Relaxed structures from a DFT study of Rh on Al's site in Al8SbAs7 (F-43m)

They can include metastable forms and reference structures, such as a clean host or a free molecule. Learned potentials proposed many of the starting structures, and made any amorphous part.

A periodic cell (Al63As56RhSb8, charge -1, atomic moments summing to 0.7 μB), relaxed in r2SCAN:
128
Lattice="-11.485 0 11.485 0 11.485 11.485 -11.485 11.485 0" pbc="T T T"
Sb -5.734 5.736 0.002
As -5.724 2.871 2.873
As -8.609 5.748 2.876
As -11.486 8.591 2.897
As -5.735 8.605 2.873
As -8.698 11.341 2.942
As -14.336 11.498 2.884
Al -4.289 4.313 4.312
Al -7.161 7.174 4.317
Al -12.868 12.951 4.282
Al -10.06 9.979 4.389
As -8.606 2.876 5.749
As -5.726 5.741 5.739
Sb -17.215 11.484 5.738
As -8.636 14.345 5.735
As -14.338 14.355 5.733
As -8.592 8.579 5.783
As -2.858 8.623 5.764
As -11.5 11.473 5.75
Al -7.159 4.319 7.174
Al -9.998 7.24 7.241
Al -4.302 7.178 7.179
Al -12.933 10.058 7.181
Al -10.065 12.907 7.167
Al -15.722 12.991 7.228
Al -12.979 15.741 7.236
Al -7.221 9.988 7.252
As -5.734 2.874 8.604
As -8.591 5.782 8.58
As -11.502 8.617 8.616
As -5.702 8.631 8.633
As -14.377 11.478 8.624
As -8.615 11.489 8.614
As -11.487 14.352 8.614
As -5.749 14.353 8.612
As -14.342 17.249 8.625
As -8.618 17.213 8.61
Al -10.062 4.388 9.976
Al -7.216 7.246 9.99
Al -9.993 9.988 9.99
Al -18.698 12.956 10.04
Al -12.992 12.98 9.992
Al -15.737 15.745 9.985
Al -12.934 7.182 10.056
Al -15.834 10.066 10.066
Al -4.281 10.074 10.075
Al -7.173 12.913 10.055
Al -10.059 15.79 10.053
Al -12.901 18.673 10.068
As -8.705 2.934 11.338
As -14.338 2.882 11.497
As -11.501 5.752 11.469
As -14.377 8.623 11.477
As -8.612 8.611 11.487
As -17.286 11.491 11.486
Sb -11.492 11.484 11.485
As -5.737 11.495 11.498
As -14.376 14.353 11.49
As -8.611 14.357 11.483
Sb -17.233 17.223 11.501
As -11.481 17.222 11.495
As -14.3 20.146 11.5
As -8.609 20.086 11.49
Sb -22.779 11.63 11.627
Al -12.865 4.28 12.948
Al -10.063 7.166 12.905
Al -7.173 10.051 12.914
Al -15.837 12.91 12.906
Al -4.284 12.921 12.921
Al -18.801 15.701 12.926
Al -12.928 15.789 12.913
Al -10.053 18.663 12.925
Al -15.724 7.228 12.991
Al -18.698 10.047 12.957
Al -12.994 9.99 12.979
Rh -21.172 13.01 13.007
Al -9.992 12.98 12.979
Al -7.23 15.732 12.986
Al -15.716 18.74 12.966
Al -12.889 21.544 13.001
As -8.635 5.735 14.345
As -14.376 11.494 14.349
As -22.906 14.252 14.252
As -17.292 14.334 14.332
As -14.337 5.733 14.353
As -11.486 8.613 14.351
As -5.746 8.61 14.351
As -8.609 11.485 14.356
As -11.491 14.36 14.357
As -14.381 17.204 14.35
Al -12.978 7.235 15.741
Al -15.734 9.985 15.741
Al -18.796 12.925 15.705
Al -7.227 12.984 15.735
Al -21.515 15.679 15.678
Al -9.988 15.736 15.737
Al -13.004 18.702 15.73
Al -15.724 21.475 15.722
Al -10.056 10.052 15.789
Al -12.928 12.916 15.786
Al -15.847 15.77 15.768
Al -18.674 18.644 15.775
As -8.617 8.607 17.213
Sb -17.227 11.496 17.231
As -11.481 11.496 17.218
As -14.382 14.352 17.202
Sb -22.956 17.217 17.217
As -17.246 17.219 17.218
Sb -11.493 17.228 17.226
As -14.365 20.093 17.234
Al -18.676 15.776 18.644
Al -12.898 10.067 18.671
Al -10.052 12.925 18.66
Al -15.712 12.971 18.744
Al -13.006 15.732 18.699
Al -21.481 18.728 18.727
Al -15.81 18.653 18.653
Al -18.723 21.473 18.708
As -14.298 11.499 20.147
As -8.607 11.488 20.08
As -11.488 14.384 20.07
As -14.368 17.232 20.093
As -22.961 20.127 20.128
As -17.235 20.094 20.096
Al -12.888 13.002 21.541
Al -15.726 15.722 21.478
Al -18.725 18.709 21.477
Al -21.457 21.52 21.517

A periodic cell (Al63As56RhSb8, charge +1, atomic moments summing to 0.6 μB), relaxed in r2SCAN:
128
Lattice="-11.485 0 11.485 0 11.485 11.485 -11.485 11.485 0" pbc="T T T"
As -2.877 2.877 0.004
As -8.613 8.601 0.011
As -2.873 0.008 2.872
As -5.737 2.87 2.868
As -8.612 5.745 2.869
As -2.862 5.732 2.872
As -5.744 8.611 2.877
As -8.667 11.422 2.917
Al -4.306 4.303 4.304
Al -7.17 7.164 4.31
Al -12.902 12.889 4.302
Al -10.081 9.992 4.367
Sb -5.74 0.003 5.738
As -8.61 2.875 5.74
As -2.853 2.87 5.724
As -5.729 5.74 5.737
Sb -0.001 5.726 5.727
As -14.362 8.613 5.749
Sb -5.739 11.475 5.74
As -8.593 8.595 5.759
As -2.861 8.615 5.753
As -11.488 11.478 5.753
As -8.618 14.35 5.757
Al -7.167 4.311 7.161
Al -10.004 7.24 7.235
Al -4.303 7.173 7.173
Al -12.928 10.051 7.181
Al -10.06 12.912 7.185
Al -15.728 12.977 7.232
Al -12.975 15.725 7.24
Al -7.233 9.991 7.253
As -8.612 0.015 8.599
As -5.748 2.879 8.615
As -8.591 5.763 8.587
As -2.858 5.755 8.615
As -17.227 8.616 8.61
As -11.495 8.619 8.612
As -5.715 8.621 8.619
As -0.002 8.638 8.637
As -14.364 11.482 8.616
As -8.615 11.492 8.618
As -11.482 14.354 8.619
As -5.747 14.356 8.61
As -8.618 17.221 8.611
Al -10.086 4.376 9.985
Al -12.931 7.187 10.042
Al -7.229 7.25 9.989
Al -9.993 9.991 9.99
Al -18.675 12.915 10.043
Al -12.983 12.978 9.992
Al -15.724 15.734 9.986
Al -15.808 10.058 10.051
Al -4.304 10.067 10.067
Al -7.173 12.919 10.053
Al -10.051 15.791 10.055
Al -12.904 18.66 10.064
As -8.695 2.924 11.439
Sb -5.743 5.739 11.476
As -11.489 5.765 11.469
As -14.364 8.622 11.473
As -8.611 8.618 11.486
As -2.836 8.643 11.482
As -17.249 11.492 11.483
Sb -11.483 11.488 11.481
As -5.746 11.491 11.49
As -14.361 14.355 11.488
As -8.612 14.354 11.479
As -11.484 17.218 11.487
Sb -5.743 17.226 11.483
Sb -22.866 11.597 11.591
Al -12.913 4.322 12.88
Al -10.057 7.188 12.907
Al -18.662 10.038 12.908
Al -7.174 10.053 12.917
Al -15.804 12.917 12.909
Al -4.315 12.919 12.916
Al -12.922 15.791 12.915
Al -10.056 18.644 12.918
Al -15.728 7.237 12.969
Al -12.982 9.996 12.97
Rh -21.333 13.011 13.021
Al -9.992 12.981 12.976
Al -18.741 15.735 12.983
Al -7.238 15.73 12.977
Al -15.724 18.731 12.976
Al -12.948 21.492 13.02
As -8.613 5.763 14.346
As -11.481 8.623 14.348
As -14.358 11.496 14.346
As -22.92 14.312 14.281
As -17.24 14.352 14.344
As -14.366 17.218 14.349
As -5.744 8.612 14.352
As -8.611 11.484 14.35
As -11.491 14.358 14.352
As -11.48 20.077 14.367
Al -12.972 7.243 15.724
Al -15.719 9.99 15.726
Al -18.741 12.985 15.728
Al -7.236 12.98 15.728
Al -21.435 15.718 15.71
Al -9.992 15.732 15.727
Al -12.998 18.71 15.738
Al -15.735 21.468 15.735
Al -10.048 10.057 15.786
Al -12.92 12.922 15.786
Al -15.81 15.795 15.787
Al -18.656 18.663 15.793
As -8.614 8.615 17.217
As -11.481 11.492 17.212
As -14.365 14.358 17.211
As -17.233 17.227 17.222
Sb -11.485 17.228 17.219
Al -10.053 12.923 18.64
Al -12.901 10.065 18.653
Al -15.72 12.985 18.73
Al -12.996 15.744 18.702
Al -18.658 15.798 18.658
Al -21.468 18.726 18.72
Al -15.803 18.658 18.655
Al -18.719 21.472 18.712
As -14.323 11.481 20.124
As -11.48 14.373 20.069
As -14.363 17.236 20.092
Al -12.951 13.026 21.486
Al -15.737 15.738 21.465
Al -18.719 18.716 21.466
Al -21.431 21.494 21.491

A periodic cell (Al63As56RhSb8), relaxed in r2SCAN:
128
Lattice="-11.485 0 11.485 0 11.485 11.485 -11.485 11.485 0" pbc="T T T"
As -2.871 2.855 0.019
As -5.74 2.876 2.875
As -2.868 5.732 2.872
As -8.612 5.76 2.87
As -11.489 8.609 2.886
As -14.386 11.481 2.903
As -11.555 14.204 2.997
Al -4.322 4.324 4.316
Al -7.182 7.207 4.302
Al -10.097 10.101 4.3
Al -13.006 12.882 4.42
As -8.606 2.879 5.738
Sb -11.483 5.74 5.744
Sb -0.004 5.748 5.744
As -5.745 5.775 5.731
As -8.627 8.652 5.715
As -2.907 2.896 5.774
As -11.518 11.464 5.795
As -8.624 14.35 5.772
Al -7.164 4.328 7.157
Al -4.306 7.195 7.171
Al -9.99 7.255 7.221
Al -12.929 10.022 7.209
Al -7.239 10.003 7.228
Al -10.068 12.909 7.189
Al -15.725 12.968 7.236
Al -12.985 15.749 7.25
As -5.693 2.901 8.562
As -8.602 5.759 8.592
As -2.86 5.783 8.623
As -11.494 8.583 8.637
As -5.729 8.635 8.612
As -14.363 11.467 8.627
As -8.618 11.482 8.62
As -5.75 14.347 8.621
As -11.487 14.362 8.62
As -8.616 17.221 8.616
Al -18.564 12.904 9.934
Al -10.023 4.293 10.018
Al -7.229 7.248 9.984
Al -9.993 9.978 9.995
Al -12.982 12.977 9.992
Al -15.717 15.751 9.984
Al -12.906 7.127 10.076
Al -15.792 10.034 10.063
Al -4.294 10.068 10.056
Al -7.179 12.911 10.06
Al -10.057 15.801 10.058
Al -12.904 18.695 10.062
As -8.517 2.798 11.308
As -11.47 5.677 11.5
Sb -5.735 5.752 11.482
As -20.1 8.617 11.482
As -14.347 8.591 11.482
As -8.617 8.601 11.495
As -17.221 11.489 11.465
Sb -11.486 11.479 11.483
As -5.743 11.477 11.488
As -14.351 14.363 11.487
As -8.616 14.357 11.481
As -11.486 17.241 11.484
Sb -5.742 17.22 11.485
As -14.306 20.162 11.501
Sb -22.797 11.649 11.64
Al -10.055 7.143 12.912
Al -7.178 10.046 12.917
Al -18.727 10.131 12.889
Al -15.793 12.916 12.903
Al -4.32 12.909 12.929
Al -18.741 15.68 12.928
Al -12.911 15.803 12.914
Al -10.056 18.672 12.919
Al -12.896 4.243 12.958
Al -15.75 7.246 12.981
Al -12.976 9.981 12.976
Al -9.992 12.976 12.978
Rh -21.41 13.296 12.982
Al -7.241 15.737 12.981
Al -15.711 18.743 12.977
Al -12.918 21.559 13.02
As -11.474 8.6 14.348
As -17.271 8.663 14.334
As -14.354 11.487 14.347
As -20.269 11.599 14.273
As -17.231 14.346 14.337
As -20.12 17.166 14.334
As -5.765 8.589 14.355
As -8.614 11.475 14.355
As -11.487 14.358 14.353
As -14.36 17.218 14.354
Al -12.982 7.242 15.732
Al -15.746 10.004 15.723
Al -18.781 13.003 15.692
Al -7.235 12.976 15.731
Al -21.5 15.681 15.739
Al -9.988 15.741 15.726
Al -12.988 18.713 15.739
Al -15.755 21.446 15.738
Al -10.053 10.045 15.788
Al -12.913 12.914 15.787
Al -15.808 15.785 15.784
Al -18.677 18.609 15.773
As -14.356 8.633 17.227
As -8.615 8.586 17.199
Sb -17.257 11.502 17.197
As -11.481 11.48 17.218
As -14.357 14.35 17.209
As -17.232 17.21 17.225
As -14.365 20.083 17.242
Sb -17.229 22.961 17.228
Al -10.041 12.915 18.638
Al -12.911 10.066 18.663
Al -15.731 12.981 18.72
Al -12.981 15.724 18.713
Al -18.66 15.79 18.665
Al -15.799 18.639 18.661
Al -21.474 18.737 18.736
Al -18.721 21.445 18.698
As -11.473 8.666 20.131
As -14.321 11.496 20.125
As -8.59 11.485 20.059
As -11.466 14.352 20.077
As -14.354 17.212 20.101
As -17.219 20.088 20.094
Al -12.922 13 21.513
Al -15.729 15.718 21.481
Al -18.719 18.719 21.473
Al -21.443 21.552 21.511

A periodic cell (Al31As28RhSb4, charge +2), relaxed in HSE06:
64
Lattice="0 11.485 0 -11.485 0 0 0 0 11.485" pbc="T T T"
As -2.889 2.869 0.004
As -8.617 8.597 0.004
Sb -11.396 0.09 0.052
As -8.695 2.792 0.061
Al -4.319 1.425 1.429
Al -1.464 4.337 1.375
Al -10.061 7.168 1.429
Al -7.149 10.022 1.375
Al -7.259 4.227 1.535
Al -4.26 7.226 1.465
Al -1.488 9.998 1.528
Rh -9.987 1.499 1.579
As -8.61 0.016 2.847
As -11.47 2.876 2.847
As -2.877 0.012 2.863
As -5.718 2.879 2.865
As -2.876 5.737 2.872
As -8.607 5.768 2.865
As -11.474 8.609 2.863
As -5.749 8.61 2.872
Al -7.228 1.559 4.245
Al -9.928 4.258 4.245
Al -1.504 7.244 4.239
Al -4.243 9.983 4.239
Al -1.457 1.398 4.325
Al -4.314 4.317 4.318
Al -7.17 7.172 4.318
Al -10.088 10.029 4.325
As -0.002 -0.001 5.737
As -2.876 2.87 5.731
As -5.746 5.741 5.746
Sb -0.018 5.731 5.722
As -8.616 8.61 5.731
As -2.875 8.611 5.746
Sb -5.755 11.468 5.722
As -8.612 2.874 5.765
Al -10.061 1.425 7.161
Al -4.265 1.503 7.24
Al -7.172 4.314 7.185
Al -1.512 4.253 7.231
Al -9.983 7.221 7.24
Al -4.316 7.17 7.17
Al -7.233 9.974 7.231
Al -1.435 10.051 7.161
As -8.612 0.008 8.588
As -11.479 2.874 8.588
As -5.771 2.865 8.629
As -8.621 5.715 8.629
As -2.878 5.751 8.614
As -5.735 8.608 8.613
As -0.016 8.628 8.623
As -2.858 11.47 8.623
Al -7.178 1.378 10.047
Al -1.504 1.556 9.969
Al -4.264 4.25 9.98
Al -10.108 4.308 10.047
Al -7.236 7.222 9.98
Al -9.93 9.982 9.97
Al -1.443 7.177 10.051
Al -4.309 10.043 10.05
Sb -5.775 5.711 11.48
As -0.006 5.753 11.478
As -2.852 8.634 11.48
As -5.733 11.48 11.478

A periodic cell (Al31As28RhSb4), relaxed in HSE06:
64
Lattice="0 11.485 0 -11.485 0 0 0 0 11.485" pbc="T T T"
As -5.794 0.013 0.008
As -2.887 2.862 0.008
As -8.627 8.603 0.011
As -2.833 8.665 0.011
Sb -11.333 0.159 0.141
Al -4.336 1.42 1.435
Al -7.276 4.23 1.425
Al -1.385 4.239 1.419
Al -10.071 7.158 1.435
Al -7.254 10.084 1.448
Rh -9.755 1.582 1.515
Al -4.231 7.251 1.479
Al -1.436 10.048 1.513
As -11.416 2.691 2.827
As -5.79 2.858 2.843
As -8.62 5.724 2.848
As -2.867 5.695 2.85
As -5.774 8.618 2.86
As -0.016 8.586 2.884
As -8.81 11.44 2.95
As -2.89 11.481 2.877
Al -7.306 1.488 4.226
Al -9.972 4.187 4.21
Al -1.523 7.206 4.243
Al -4.265 9.974 4.247
Al -1.436 1.39 4.323
Al -4.34 4.285 4.284
Al -7.185 7.149 4.295
Al -10.116 9.971 4.398
Sb -5.758 0.002 5.724
As -2.875 2.866 5.708
Sb -11.482 5.717 5.712
As -5.739 5.735 5.727
As -8.599 8.584 5.748
As -8.617 2.869 5.769
As -2.88 8.603 5.752
As -0.034 11.455 5.784
Al -10.07 1.421 7.174
Al -4.235 1.499 7.228
Al -1.514 4.248 7.214
Al -7.168 4.316 7.17
Al -9.996 7.246 7.23
Al -4.321 7.167 7.176
Al -7.234 9.983 7.234
Al -1.46 10.039 7.213
As -8.606 0.01 8.596
As -5.728 2.877 8.592
As -0.003 2.888 8.586
As -8.599 5.78 8.574
As -2.866 5.757 8.612
As -5.726 8.624 8.62
As -2.861 0.004 8.662
As -0.005 8.633 8.653
Al -7.184 1.462 10.018
Al -1.445 1.526 10.028
Al -4.248 4.255 9.986
Al -10.057 4.369 9.967
Al -7.232 7.245 9.989
Al -9.964 10.039 10.027
Al -1.439 7.177 10.076
Al -4.328 10.066 10.087
As -8.645 2.945 11.32
As -0.001 5.726 11.477
Sb -5.733 5.756 11.48

A periodic cell (Al31As28RhSb4, charge -1, net moment 1 μB), relaxed in HSE06:
64
Lattice="0 11.485 0 -11.485 0 0 0 0 11.485" pbc="T T T"
As -5.797 0.006 0.01
As -2.892 2.878 0.013
Sb -5.741 5.751 0.002
As -8.619 8.595 0.006
As -2.842 8.668 0.012
Sb -11.315 0.147 0.147
Al -4.341 1.423 1.431
Al -7.297 4.225 1.425
Al -10.076 7.16 1.431
Rh -9.746 1.554 1.534
Al -1.419 4.273 1.462
Al -4.235 7.249 1.483
Al -7.221 10.043 1.468
Al -1.433 10.057 1.506
As -11.474 2.753 2.785
As -5.803 2.854 2.847
As -2.886 0.009 2.878
As -8.637 5.723 2.858
As -2.894 5.721 2.867
As -5.749 8.598 2.872
As -0.02 8.589 2.887
As -8.746 11.357 2.903
Al -7.327 1.446 4.201
Al -10.042 4.188 4.191
Al -4.263 9.987 4.249
Al -1.429 1.455 4.292
Al -4.355 4.285 4.29
Al -7.193 7.149 4.298
Al -1.526 7.215 4.254
Al -10.085 9.982 4.374
Sb -5.758 0.011 5.73
As -8.642 2.862 5.73
As -2.893 2.873 5.723
As -5.754 5.733 5.737
Sb -0.001 5.732 5.729
As -0.029 11.477 5.747
As -8.606 8.58 5.761
As -2.881 8.618 5.762
Al -10.075 1.424 7.168
Al -4.24 1.5 7.24
Al -7.193 4.297 7.158
Al -1.52 4.253 7.22
Al -10.003 7.246 7.242
Al -4.326 7.172 7.177
Al -7.238 9.988 7.235
Al -1.446 10.064 7.199
As -8.615 0.008 8.601
As -5.747 2.871 8.594
As -0.01 2.89 8.594
As -8.612 5.766 8.576
As -2.878 5.76 8.619
As -5.731 8.625 8.625
As -0.008 8.642 8.646
As -2.851 0.015 8.665
Al -7.207 1.47 10.041
Al -4.263 4.249 9.986
Al -10.06 4.361 9.995
Al -7.239 7.232 9.986
Al -9.98 10.038 10.04
Al -1.433 1.519 10.061
Al -1.443 7.189 10.073
Al -4.327 10.075 10.084
As -8.663 2.932 11.339
As -0.022 5.735 11.482

A periodic cell (Al31As28RhSb4, charge -2, net moment 2 μB), relaxed in HSE06:
64
Lattice="0 11.485 0 -11.485 0 0 0 0 11.485" pbc="T T T"
As -2.875 2.862 0.002
Sb -5.752 5.734 0.035
As -0.009 5.713 0.001
As -8.625 8.612 0.002
As -5.776 11.479 0.002
Sb -11.327 0.158 0.147
Al -4.324 1.419 1.429
Al -10.067 7.163 1.429
Al -1.426 10.06 1.445
Rh -9.779 1.687 1.533
Al -7.307 4.181 1.453
Al -1.411 4.253 1.476
Al -4.239 7.247 1.481
Al -7.232 10.072 1.478
As -5.772 2.847 2.861
As -0.012 2.783 2.863
As -8.638 5.716 2.862
As -2.881 5.731 2.865
As -5.753 8.605 2.865
As -0.01 8.612 2.865
As -8.701 11.46 2.878
As -2.873 11.478 2.865
Al -7.302 1.443 4.209
Al -10.043 4.185 4.208
Al -1.498 7.225 4.244
Al -4.261 9.99 4.244
Al -1.44 1.447 4.303
Al -4.336 4.291 4.29
Al -7.193 7.15 4.29
Al -10.043 10.038 4.311
Sb -5.74 0.015 5.742
As -8.626 2.861 5.739
As -2.89 2.874 5.731
Sb -11.472 5.745 5.741
As -5.754 5.731 5.734
As -8.611 8.594 5.735
As -2.878 8.609 5.748
As -0.016 11.471 5.739
Al -10.066 1.42 7.17
Al -4.23 1.497 7.24
Al -1.505 4.25 7.223
Al -7.19 4.295 7.169
Al -4.321 7.166 7.174
Al -9.99 7.255 7.24
Al -7.236 9.983 7.224
Al -1.437 10.051 7.187
As -5.729 2.869 8.59
As -0.018 2.866 8.601
As -2.879 5.746 8.62
As -8.616 5.759 8.588
As -5.741 8.608 8.621
As -0.006 8.627 8.636
As -8.621 11.47 8.602
As -2.86 11.481 8.638
Al -7.18 1.444 10.016
Al -4.266 4.247 10.006
Al -10.046 4.313 10.011
Al -7.24 7.221 10.006
Al -1.437 1.451 10.054
Al -1.433 7.168 10.068
Al -10.036 10.049 10.053
Al -4.32 10.055 10.069
As -8.565 2.931 11.309
As -2.85 8.637 11.483

A periodic cell (Al31As28RhSb4, charge +1, net moment 1 μB), relaxed in HSE06 with forces of up to 0.12 eV/Å left:
64
Lattice="0 11.485 0 -11.485 0 0 0 0 11.485" pbc="T T T"
As -2.891 2.865 0.008
As -8.623 8.598 0.009
Sb -11.396 0.091 0.099
Al -4.33 1.421 1.43
Al -1.427 4.289 1.394
Al -10.068 7.159 1.43
Al -7.199 10.058 1.398
Rh -9.916 1.557 1.537
Al -7.261 4.23 1.476
Al -4.243 7.244 1.478
Al -1.485 10.003 1.527
As -2.892 0.002 2.87
As -11.481 2.78 2.869
As -5.748 2.872 2.852
As -8.614 5.745 2.853
As -2.869 5.715 2.862
As -5.77 8.617 2.863
As -0.002 8.595 2.871
As -8.711 11.477 2.882
Al -7.27 1.534 4.226
Al -9.948 4.22 4.224
Al -1.514 7.228 4.24
Al -4.257 9.975 4.241
Al -1.469 1.386 4.34
Al -4.327 4.303 4.302
Al -7.181 7.161 4.304
Al -10.104 10.01 4.349
As -2.883 2.872 5.726
As -5.745 5.741 5.735
Sb -0.005 5.723 5.718
As -8.613 8.602 5.731
As -2.879 8.608 5.748
Sb -5.764 11.481 5.72
As -8.617 2.87 5.766
As -0.018 11.471 5.76
Al -10.066 1.423 7.168
Al -4.248 1.501 7.238
Al -1.514 4.246 7.229
Al -7.17 4.317 7.173
Al -9.986 7.239 7.239
Al -4.318 7.17 7.171
Al -7.241 9.975 7.233
Al -1.446 10.043 7.184
As -8.608 0.013 8.591
As -11.478 2.881 8.591
As -5.746 2.876 8.602
As -8.611 5.743 8.601
As -2.873 5.756 8.611
As -5.731 8.615 8.612
As -0.011 8.633 8.64
As -2.855 11.477 8.641
Al -7.169 1.426 10.022
Al -1.478 1.546 9.997
Al -10.066 4.325 10.017
Al -4.251 4.251 9.978
Al -7.238 7.238 9.979
Al -9.941 10.009 9.996
Al -1.439 7.173 10.06
Al -4.318 10.052 10.062
As -8.641 2.858 11.429
As -5.758 0.005 11.476
Sb -5.749 5.74 11.478
As -0.001 5.734 11.473
As -2.849 8.641 11.479

A periodic cell (Al31As28RhSb4, charge -4), relaxed in HSE06 with forces of up to 0.12 eV/Å left:
64
Lattice="0 11.485 0 -11.485 0 0 0 0 11.485" pbc="T T T"
As -2.836 8.65 0.028
Sb -5.925 5.561 0.186
Sb -11.138 0.347 0.347
Al -4.321 1.418 1.441
Al -10.067 7.165 1.44
Al -4.298 7.187 1.431
Al -1.36 10.125 1.435
Al -1.502 4.311 1.455
Al -7.174 9.983 1.455
Al -7.683 3.803 1.7
Rh -9.511 1.975 1.982
As -0.221 2.834 2.836
As -8.652 11.265 2.836
As -5.708 2.852 2.883
As -8.633 5.777 2.883
As -2.909 5.778 2.883
As -5.708 8.576 2.882
As -0.037 8.596 2.87
As -2.89 11.449 2.87
Al -7.657 1.682 3.845
Al -9.804 3.83 3.846
Al -1.488 1.438 4.307
Al -4.315 4.293 4.311
Al -7.193 7.17 4.311
Al -1.46 7.181 4.302
Al -10.048 9.998 4.307
Al -4.305 10.026 4.302
Sb -5.86 0.157 5.619
Sb -11.329 5.626 5.619
As -0.009 11.477 5.726
As -8.614 2.87 5.789
As -2.905 2.865 5.77
As -5.749 5.736 5.756
As -8.621 8.581 5.77
As -2.87 8.616 5.758
Al -10.058 1.427 7.175
Al -4.262 1.435 7.231
Al -7.192 4.294 7.2
Al -1.471 4.304 7.168
Al -10.05 7.224 7.232
Al -4.307 7.178 7.203
Al -7.182 10.015 7.168
Al -1.427 10.058 7.206
As -5.718 2.86 8.594
As -0.045 2.874 8.583
As -2.878 5.736 8.636
As -8.626 5.768 8.595
As -5.75 8.608 8.636
As -8.611 11.44 8.583
As -2.806 0.016 8.691
As -11.469 8.68 8.691
Al -7.19 1.433 9.996
Al -10.053 4.295 9.996
Al -4.334 4.288 10.045
Al -7.197 7.152 10.044
Al -1.353 1.463 10.144
Al -1.438 7.19 10.068
Al -4.296 10.048 10.068
Al -10.022 10.132 10.143
As -8.683 2.803 11.263
As -2.902 2.87 11.464
As -0.014 5.716 11.483
As -8.615 8.583 11.464
As -5.769 11.471 11.483

A periodic cell (Al31As28RhSb4, charge -3, net moment 1 μB), relaxed in HSE06:
64
Lattice="0 11.485 0 -11.485 0 0 0 0 11.485" pbc="T T T"
As -2.866 2.876 0.001
As -8.611 8.62 0.001
As -2.858 8.629 -0.001
Sb -11.239 0.246 0.196
Sb -5.962 5.524 0.252
Al -4.312 1.431 1.431
Al -10.054 7.173 1.431
Al -4.306 7.179 1.405
Al -1.395 10.09 1.397
Rh -9.578 1.891 1.524
Al -1.392 4.263 1.476
Al -7.223 10.092 1.478
Al -7.805 3.679 1.769
As -2.846 0.001 2.846
As -2.866 5.761 2.844
As -5.724 8.619 2.845
As -0.001 8.638 2.846
As -8.647 0.057 2.871
As -11.418 2.838 2.859
As -5.742 2.828 2.894
As -8.658 5.742 2.894
Al -1.484 7.246 4.234
Al -4.24 10.005 4.234
Al -7.251 1.443 4.254
Al -1.393 1.473 4.256
Al -10.046 4.238 4.257
Al -4.319 4.312 4.265
Al -7.174 7.165 4.265
Al -10.015 10.086 4.262
As -0.001 0 5.719
As -8.608 2.879 5.749
As -2.871 2.882 5.687
As -5.741 5.744 5.724
As -8.602 8.613 5.689
As -2.87 8.618 5.747
Sb -0.015 5.78 5.79
Sb -5.707 11.475 5.789
Al -10.054 1.432 7.161
Al -4.183 1.512 7.234
Al -7.177 4.309 7.178
Al -1.554 4.262 7.227
Al -4.315 7.171 7.184
Al -9.975 7.303 7.233
Al -7.223 9.935 7.227
Al -1.422 10.066 7.178
As -2.83 0.004 8.649
As -5.687 2.884 8.573
As -0.054 2.867 8.564
As -8.602 5.801 8.571
As -11.484 8.656 8.648
As -8.62 11.433 8.565
As -2.92 5.739 8.659
As -5.747 8.568 8.658
Al -7.152 1.403 9.93
Al -10.087 4.341 9.925
Al -1.408 1.449 10.08
Al -4.347 4.297 10.1
Al -7.189 7.139 10.1
Al -1.44 7.179 10.058
Al -4.309 10.048 10.058
Al -10.038 10.077 10.079
As -8.522 2.974 11.06
As -5.762 0.004 11.47
As 0.001 5.727 11.468

A periodic cell (Al31As28RhSb4, net moment 2 μB), relaxed in HSE06:
64
Lattice="0 11.485 0 -11.485 0 0 0 0 11.485" pbc="T T T"
As -2.893 2.881 0.001
As -8.605 8.593 0.001
As -2.844 8.642 0
Sb -11.38 0.106 0.105
Al -4.325 1.424 1.426
Al -1.464 4.327 1.42
Al -10.062 7.162 1.426
Al -7.159 10.022 1.42
Al -7.27 4.216 1.459
Al -4.245 7.241 1.478
Al -1.465 10.021 1.515
Rh -9.938 1.548 1.604
As -0.076 2.847 2.837
As -8.639 11.41 2.838
As -2.887 0.004 2.873
As -5.755 2.866 2.853
As -8.62 5.731 2.853
As -2.89 5.745 2.875
As -11.482 8.599 2.873
As -5.741 8.596 2.874
Al -7.27 1.482 4.208
Al -10.004 4.216 4.208
Al -1.462 1.429 4.317
Al -4.332 4.3 4.303
Al -7.186 7.154 4.303
Al -1.504 7.232 4.251
Al -10.057 10.024 4.317
Al -4.254 9.982 4.251
Sb -5.751 0.002 5.731
As -8.627 2.86 5.726
As -2.89 2.874 5.741
As -5.749 5.737 5.738
Sb 0 5.735 5.731
As -8.612 8.597 5.741
As -0.004 11.482 5.727
As -2.868 8.618 5.757
Al -10.062 1.424 7.162
Al -4.25 1.498 7.246
Al -7.186 4.3 7.159
Al -1.505 4.252 7.229
Al -9.989 7.237 7.246
Al -4.315 7.171 7.171
Al -7.234 9.981 7.229
Al -1.423 10.063 7.177
As -8.605 0.01 8.596
As -2.842 0.005 8.641
As -11.477 2.882 8.596
As -5.755 2.871 8.603
As -8.615 5.731 8.603
As -2.87 5.758 8.614
As -11.482 8.645 8.641
As -5.728 8.616 8.614
Al -7.182 1.437 10.046
Al -1.459 1.536 10.025
Al -10.049 4.304 10.046
Al -4.264 4.255 9.977
Al -7.232 7.222 9.978
Al -9.95 10.027 10.025
Al -1.429 7.182 10.059
Al -4.305 10.058 10.059
As -8.661 2.825 11.454
Sb -5.75 5.736 11.483
As -0.005 5.736 11.476
As -5.75 11.481 11.476
